Calculated properties

wurtzite aluminum nitride (space group P6$_{3}$mc, #186), defect pair of a C-on-N substitution and a Li-on-Al substitution (CN–LiAl), charge 0, spin 1/2, about Cs symmetry, nucleus: N with 4 Al at 1.88 to 1.92 Å, 3.3 Å from the atom with the most spin, mean of 2 alike / HSE06 (remark: this charge is never the stable one) / isotropic ¹⁴N hyperfine coupling a 4.26 MHz / axial ¹⁴N hyperfine coupling b (A∥ = a + 2b) 1.84 MHz / net spin on the atom (in its Voronoi cell) 0.032 electrons / net s spin on the atom (in its PAW sphere) 0.002 electrons / net p spin on the atom (in its PAW sphere) 0.023 electrons
wurtzite gallium(III) nitride, defect pair of an As-on-N substitution and a Fe-on-Ga substitution (AsN–FeGa), charge +1, spin 2, about C3v symmetry, nucleus: N with 1 Fe at 1.91 Å and 3 Ga at 1.95 to 1.98 Å, 1.91 Å from the atom with the most spin, mean of 3 alike / DD-PBE0 on HSE06 geometries (remark: may be spin-contaminated) / isotropic ¹⁴N hyperfine coupling a 3.68 MHz / axial ¹⁴N hyperfine coupling b (A∥ = a + 2b) 0.79 MHz / net spin on the atom (in its Voronoi cell) 0.139 electrons
beta-silicon nitride (space group P6$_{3}$/m, #176), Rh-on-Si substitution (RhSi), charge -2, spin 3/2, about Cs symmetry, nucleus: N with 3 Si at 1.74 to 1.76 Å, 2.95 Å from the atom with the most spin / HSE06 / isotropic ¹⁴N hyperfine coupling a 3.52 MHz / axial ¹⁴N hyperfine coupling b (A∥ = a + 2b) 0.79 MHz / quadrupole coupling eQVzz/h of ¹⁴N -2.30 MHz / field-gradient asymmetry η 0.06 / net spin on the atom (in its Voronoi cell) 0.044 electrons / net s spin on the atom (in its PAW sphere) 0.004 electrons
h-boron nitride (space group P6$_{3}$/mmc, #194), defect pair of N on the B site and an O-on-N substitution (NB–ON), at the measured lattice, charge 0, spin 1/2, about Cs symmetry, nucleus: N with 2 N at 1.39 Å, part of the defect and with the most spin / PBEsol on HSE06 geometries / isotropic ¹⁴N hyperfine coupling a 24.3 MHz / axial ¹⁴N hyperfine coupling b (A∥ = a + 2b) 35.4 MHz / quadrupole coupling eQVzz/h of ¹⁴N 4.45 MHz / net spin on the atom (in its Voronoi cell) 0.596 electrons
Si$_{2}$N$_{2}$O (disilicon dinitride oxide) (space group Cmc2$_{1}$, #36), defect pair of N on the O site and N on the O site (NO–NO), charge +1, spin 1/2, about Cs symmetry, nucleus: N with 1 N at 1.37 Å and 2 Si at 1.84 Å, part of the defect and with the most spin / DD-PBE0 on HSE06 geometries / isotropic ¹⁴N hyperfine coupling a 24.9 MHz / axial ¹⁴N hyperfine coupling b (A∥ = a + 2b) 27.2 MHz / quadrupole coupling eQVzz/h of ¹⁴N 3.62 MHz / net spin on the atom (in its Voronoi cell) 0.507 electrons